Calculated properties

trigonal ordered Cd0.5Zn0.5S0.5Se0.5 (P3m1), (11-20)-oriented surface, 6.1 Å thick film | HSE06@PBE | ionization energy 6.58 eV
MoSe2, two-dimensional structure | HSE06@PBE | ionization energy 5.39 eV